1. amorphous InGaZnO4 of low density (5.24 g/cm³), Zn atom (with a share of the trapped electrons; neighbours O at 2.02, 2.03 and 2.07 Å; nearest metal Ga at 2.63 Å; 1.59 Å from the defect) at an O vacancy holding one H (charge -1; as H on metal; the missing O was bonded to 1 Ga and 2 Zn; nearest metals Zn at 1.3 Å, Zn at 1.6 Å, Ga at 1.7 Å, In at 3.1 Å and Zn at 3.5 Å): r2SCAN ΔSCF (remark: not checked against measurements; a learned potential made the glass; metals trap two of the electrons, and in HSE06 such forms are almost never as stable as charge +1; without the cell's charged background, about 0.2 eV higher per unit of positive charge) zinc 2p core-level binding energy minus its mean value in the film without defects -0.06 eV
2. 2,2,6,6-tetramethyl-3,5-heptanedione (enol) adsorbed on amorphous SiO2 with 4.1 OH per nm², molecularly adsorbed at 0.34 per nm²: rev-vdW-DF2//r2SCAN+rVV10 (remark: the same calculation in r2SCAN+rVV10 missed its lab check; one small patch, and a learned potential made the glass; the surface is metastable, as it has a lower form) adsorbate binding energy Eb (more negative = stronger binding) -1.15 eV
3. monoclinic HfO2 [P21/c], Ba on Hf's site next to Si on Hf's site, charge -2, C1 symmetry: RPBE at r2SCAN's lattice interatomic distance d_Si–O from the defect Si, averaged over 2 adjacent O atoms 1.666 angstrom
4. isolated slab of 8 cation layers cleaved from bulk α-Al2O3 (corundum, R-3c) along the (0001) plane, indexing cell: 4.8 × 4.8 × 13.0 Å, adsorbates: none: one-shot HSE06 on r2SCAN+rVV10 orbitals and geometries (remark: not checked against measurements; the k-mesh can miss a band edge) electron affinity E_vac − EC (bulk EC, avg. of both faces) -0.55 eV
5. a-GaZnO (Ga:Zn = 5:1), Ga atom (neighbours O at 1.81, 1.90 and 1.94 Å; nearest metal Ga at 3.06 Å; 1.97 Å from the defect) with the most spin in its sphere at an O vacancy (charge +1; the missing O was bonded to 3 Ga; nearest metals Ga at 1.6 Å, Ga at 2.0 Å, Ga at 2.1 Å, Zn at 3.1 Å and Ga at 3.1 Å): LAK on r2SCAN geometries (remark: a learned potential made the glass; this form is never the stable one in HSE06) Ns↑ − Ns↓ in the atom's PAW sphere 0.169 electrons, spin-up minus spin-down p occupancy of the atom's PAW sphere 0.121 electrons, l = 2 spin population in the atom's PAW augmentation sphere -0.002 electrons
6. a free-standing (001) film of 6 cation layers cut from β (C2/m) Ga2O3, indexed on a 12.2 × 3.0 × 5.8 Å cell, 2×1 cell, with 2 × (O replaced by NH) on each face per 37 Å² cell: r2SCAN+rVV10 (remark: not checked against measurements; sensitive to the arrangement of H; the k-mesh can miss a band edge) mean ionization potential (IP) of the top and bottom surfaces 5.95 eV, Eea averaged over the two sides 4.33 eV, calculated bandgap energy (counting any surface states) 1.62 eV
7. the aqueous cleavage of the Si-N bond of Si(OSiH3)(NH2)2-NHSiH3 (a cluster model of silicon oxynitride) by HF2⁻, 3 further explicit waters, etchant at 1 mol/L, associative path: ωB97M-V/SMD//B3LYP-D4 (remark: this method missed its lab check; probably overstates the barrier, as another protonated group would leave first; ωB97M-V's Si-N barriers are far below those from measured etch rates) gas-phase electronic component of the free-energy barrier at 25 °C 89.0 kJ/mol, continuum solvation correction ΔΔG_solv to the free-energy barrier at 25 °C -5.6 kJ/mol, zero-point vibrational energy (ZPVE) contribution to the Gibbs energy of activation at 25 °C -2.5 kJ/mol, thermal enthalpy contribution to ΔG‡ at 25 °C -2.8 kJ/mol, entropic contribution (−TΔS‡) to the Gibbs free energy of activation at 25 °C 8.9 kJ/mol
8. H2SO4 attack on a Ge(OH)3-OGe(OH)3 cluster representing GeO2 with Ge–O bond rupture in aqueous medium, extra explicit H2O: 3, etchant: 1 mol/L, preassociated, mechanism: associative: ωB97M-V/SMD//B3LYP-D4 (remark: this method missed its lab check; in ωB97M-V/SMD it lies below a neighboring minimum, so is no barrier from that side) Gibbs free energy of the second transition state (H transfer) relative to the separated reactants at 25 °C 27.9 kJ/mol, Gibbs free energy change at 25 °C from the isolated reactants to the third transition state (transfer of hydrogen) 30.6 kJ/mol, Gibbs free energy change at 25 °C on going from the separated reactants to transition state 4 (breaking of the Ge-O bond) 28.7 kJ/mol
9. h-BN, lead substituting for boron (PbB), at the chemical-potential limit giving the lowest formation energy, Δμ(Pb) = 0 eV, Δμ(B) = -1.77 eV (elemental references): r2SCAN+rVV10 with HSE06 band edges + a polaron self-interaction correction (remark: not converged with the cell's size; not checked against measurements) defect formation energy of the 0 charge state for EF at the valence band edge 6.99 eV
10. Ta_Si in the surface plane of C54-TiSi2(111) (Si termination), crystal axes a, b, c in order of increasing length: rev-vdW-DF2 (remark: this method missed its lab check on pure metals; the clean surface is partly reconstructed) E_f(Ta_Si) with respect to solid Ta and Si 1.97 eV, E_segr from a like site at 4.4 Å depth to this site (negative if exothermic) 0.44 eV
11. elementary step HCHO* → CH2* + O* at the Co/Si-terminated (100) surface of CoSi: harmonic transition-state theory on r2SCAN+rVV10//rev-vdW-DF2 (remark: the same calculation in rev-vdW-DF2 missed its lab check on barriers; the energy of spin polarization is rev-vdW-DF2's; the slab's lower magnetic state isn't used) 200 °C forward rate constant, log10(k/s⁻¹) 5.8, 300 °C forward rate constant, log10(k/s⁻¹) 7.1, 400 °C forward rate constant, log10(k/s⁻¹) 8.0, 300 °C reverse rate constant per site at unit coverages, log10(k/s⁻¹) 2.9, log10 of the reactive uptake coefficient per gas-surface collision at T = 300 °C 0.0
12. clean p(2×2)-reconstructed Si(100) surface with asymmetric dimers, reaction PCl3 → PCl2* + Cl*, in-plane cell area 1.18 nm², pressure of the gas 10 Pa: transition-state theory on optB88-vdW//r2SCAN+rVV10 (remark: r2SCAN+rVV10 missed its lab check on sticking probabilities; an upper limit; no saddle was found) log10 of the reactive uptake coefficient at 250 °C 0.0
13. 1L-Ga2Se3 (α-In2Se3 type), biaxial strain: +4%, starting geometry for relaxation: polar, metal coordination: 4 (bottom), 6 (top): r²SCAN (remark: not checked against measurements; another form is lower than the polar one) calculated bandgap energy 1.11 eV
14. Σ11 (995)/(-3 -3 13)[1-10] asymmetric tilt grain boundary in fcc Ir: r²SCAN (remark: this method missed its lab check) grain boundary formation energy 1.356 J/m2, excess volume divided by interface area, δV 0.24 angstrom
15. stack of monoclinic HfO2(001) between TiN(111) electrodes, interface #2: LAK (remark: one small model of the interface; the same calculation in HSE06 failed its lab check) electron barrier height ΦB,n at the electrode/oxide interface 1.05 eV
16. zero-bias junction of FE ZrO2(111) (Pca2_1) with N-terminated MoN(0001) on both sides, single-domain slab with 6 cation planes, MoN in the NiAs structure strained to fit it, atomically abrupt interfaces, polarization measured from the cubic fluorite structure: LDA on r2SCAN+rVV10 geometries (remark: the same calculation in r2SCAN+rVV10 missed its lab check; an electrode reconstructed; includes any change in the interface's bonding) change in electron barrier height on polarisation reversal (pointing away from the electrode minus towards it) 0.24 eV
17. adlayer of MoCp on Mo(321), slab area 1.67 × 10⁻¹⁴ cm² per cell: optB88-vdW//rev-vdW-DF2 (remark: not checked against measurements) E_f per adsorbate at 0.6 nm⁻² (average, referenced to Mo(s), CH4(g) and H2(g)) 3.76 eV, E_f per adsorbate at 1.2 nm⁻² (average, referenced to Mo(s), CH4(g) and H2(g)) 3.63 eV, E_f per adsorbate at 1.8 nm⁻² (average, referenced to Mo(s), CH4(g) and H2(g)) 3.67 eV, E_f per adsorbate at 2.4 nm⁻² (average, referenced to Mo(s), CH4(g) and H2(g)) 3.66 eV, E_f per adsorbate at 3.6 nm⁻² (average, referenced to Mo(s), CH4(g) and H2(g)) 4.15 eV, E_f per adsorbate at 4.2 nm⁻² (average, referenced to Mo(s), CH4(g) and H2(g)) 4.34 eV
18. AsH3 on TiN(111) with θ(O) = 1 ML in the next N lattice positions and θ(H) = 1/3 ML on top of the O, molecularly adsorbed at 1.08 per nm²: vdW-DF2 (remark: not checked against measurements; an idealized termination) adsorbate binding energy Eb (more negative = stronger binding) -0.31 eV
19. amorphous oxide with a metal composition of In:Ga:Zn = 2:1:2, O atom (bonded to 2 In and 1 Ga; 3.92 Å from the defect) at interstitial H (charge -1; as H on metal; nearest metals In at 1.8 Å, Zn at 1.8 Å, In at 3.0 Å, Zn at 3.1 Å and Zn at 3.2 Å): HSE06 on r2SCAN geometries (remark: such values missed their lab check; a learned potential made the glass; usually not the lowest form at this charge) ¹⁷O NMR quadrupolar coupling parameter C_Q 5.59 MHz
20. clean Ru(0001), RuO4 adsorbed on a full inhibitor layer of trichloro(propyl)silane (bound by Si(nPr)Cl3 → SiC3H7Cl* + 2 Cl*; 1.3 per nm²), less one molecule per cell,, in-plane cell area 1.57 nm², pressure of the gas 10 Pa: transition-state theory on r2SCAN+rVV10 (remark: not checked against measurements; with estimated vibrations) lg θeq for molecular adsorption at 250 °C, with no reactions considered 0.0
21. elementary step CH3NH* → CH3* + NH* on Al3Sc(111) with mixed Al/Sc termination: rev-vdW-DF2 C–N distance in the transition state, breaking bond 2.16 angstrom, magnitude of the TS imaginary frequency with the slab atoms held fixed 491 cm^-1, q_ads(TS), net Bader charge -1.36 e, ΔZPE‡ (forward) -0.16 eV
22. CHC/IrSi(011), Si-terminated (axes b < a < c), slab area 1.57 × 10⁻¹⁴ cm² per cell: RPBE//rev-vdW-DF2 (remark: not checked against measurements; the surface itself rearranges) average formation energy per adsorbate at a coverage of 5.1 nm⁻², relative to gas-phase CH4 and H2 4.10 eV, average formation energy per adsorbate at a coverage of 7.6 nm⁻², relative to gas-phase CH4 and H2 4.22 eV, average formation energy per adsorbate at a coverage of 12.1 nm⁻², relative to gas-phase CH4 and H2 4.65 eV
23. amorphous oxide with a metal composition of In:Ga:Zn = 1:2:1, Ga atom (bonded to 5 O at 1.88 to 2.08 Å), defect-free, melt-quenched sample 4: r²SCAN (remark: such values missed their lab check; a learned potential made the glass) ⁷¹Ga C_Q 10.6 MHz, η (EFG) 0.30
24. amorphous In-Zn oxide (In:Zn = 1:1), Zn atom (bonded to 4 O; 3.43 Å from the defect) at an O vacancy (charge 0; the missing O was bonded to 2 In and 2 Zn; nearest metals Zn at 1.6 Å, In at 2.0 Å, Zn at 2.1 Å, In at 2.3 Å and Zn at 3.4 Å): r²SCAN (remark: such values missed their lab check; a learned potential made the glass; it may ionize in a larger cell) ⁶⁷Zn NQCC (C_Q) 22.3 MHz, η (EFG) 0.84
25. WO3(001) (monoclinic, clean surface), ordered monolayer of the carboxylic acid C19H38O2 (R-COOH → RCOO* + H*, R = octadecyl, H* on a surface anion): optB88-vdW on rev-vdW-DF2 geometries (remark: not checked against measurements; a small difference, which magnifies errors; at one density or more, protons moved, so the layer isn't quite the equation's product) differential reaction energy per molecule from 1.84 to 3.69 molecules/nm² (negative = favorable) -3.7 eV
26. amorphous Si3N4 with 4.3 NH2 and 4.3 NH per nm², reaction N-[C4H8O]* + HfI4 → N-HfI3* + [C4H8O]I* at a full inhibitor layer of butanal (bound by butanal → C4H8O*; 0.9 per nm²), 1.16 nm² cell, gas at 10 Pa: transition-state theory on HSE06-D3(BJ)//r2SCAN+rVV10 (remark: not checked against measurements; an unconfirmed saddle; its edge-sharing tetrahedra may be unusually reactive; one patch of a glass that a learned potential made; the product can fall back, so it assumes a further step that takes 1 s; the slab has a lower form; with estimated vibrations) log10(net TOF / s⁻¹) at 150 °C, without competing reactions -3.3, log10(net TOF / s⁻¹) at 250 °C, without competing reactions -2.6, log10(net TOF / s⁻¹) at 350 °C, without competing reactions -2.2
27. two-atom system of uncharged Mn and Y in free space, different orbitals for different spins, lowest state found: scalar-relativistic CCSD(T) (remark: unlike r2SCAN's) net unpaired electron count at an internuclear distance of 0.35 Å 0.00, net unpaired electron count at an internuclear distance of 0.45 Å 2, net unpaired electron count at an internuclear distance of 0.5 Å 0.00, net unpaired electron count at an internuclear distance of 1.5 Å 0.00, net unpaired electron count at an internuclear distance of 2.2 Å 4
28. wurtzite GaN with Y on 8.33% of the cation sites, (0001) film at +1% biaxial strain, one quasi-random Ga44Y4N48 cell, uniform polarization reversal through the layered hexagonal structure: LDA (remark: the same calculation in r2SCAN+rVV10 missed its lab check; real films switch at far lower fields) homogeneous-switching coercive field from the path's steepest slope, forward 37.7 MV/cm, intrinsic coercive field from the maximum slope of the switching path, backward 37.8 MV/cm
29. interstitial N at the coincidence interface of NiAl(110) with bcc Ta(110), 2:3 surface-cell matching with a 0° twist, tantalum strained in plane by 0.1% and 0.1%, one interstitial solute per 0.70 nm² at its most stable site: r²SCAN (remark: not checked against measurements; an idealized interface, with no sites tried inside the Ta) ΔE for moving the solute from an interstitial site in bulk NiAl to the segregation site (negative = downhill) -4.07 eV
30. gas-phase ion-pair formation e⁻ + GaF3(PMe3) → GaF2(PMe3)⁺ + F⁻ + e⁻: PBE0-D3(BJ)//ωB97X-D3(BJ) (remark: not checked against measurements) Eth (thermochemical, 0 K) 8.40 eV
31. the gas-phase dissociation AlMe(SiMe3) → Al(SiMe3) + CH3: r2SCAN-D4//ωB97X-D3(BJ) (remark: not checked against measurements) D_0 2.36 eV
32. Cu2O(100) with 5.6 bridging OH per nm² (a model of copper's native oxide), MoCl5 adsorbed on a full inhibitor layer of acetic acid (bound by AcOH + OH* → C2H3O2* + H2O; 5.6 per nm²), 1.43 nm² cell, gas at 10 Pa: transition-state theory on rev-vdW-DF2//r2SCAN+rVV10 (remark: not checked against measurements; its electronic state is in doubt; with estimated vibrations) lg θeq for molecular adsorption at 400 °C, with no reactions considered -8.3